Crystal	Symmetry	Method	Remark	Difference in adsorption energies (C minus O) at the r²SCAN level [eV]
Zr4NbNi4P4	I4/m, no. 87	r2SCAN	+3.18 eV on another face	4.57